Simulation summary

* Al2B2N2AsP in P3m1, 1 + 1 superlattice: MACE-MPA-0 (machine-learned potential) single-crystal elastic constant C44 60.25 GPa
* Ba2TiRuO6 in P4/mmm: SevenNet-0 (machine-learned potential) single-crystal elastic constant C44 84.69 GPa, maximum zone-centre phonon frequency ω_max of the modelled cell 549.6 cm⁻¹, ν_H 0.286, longitudinal wave speed c_L in a polycrystal 6.196 km/s, transverse acoustic velocity v_T in polycrystalline form 3.394 km/s, Debye temperature Θ_D from the average sound velocity 476.0 K